DFT results

compound  space group  functional  enthalpy of mixing ΔH_mix from the P2/m end members FeSeS and FeTeS [meV atom⁻¹]
ordered FeTe0.25Se0.75S  Cm  PBEsol  12.95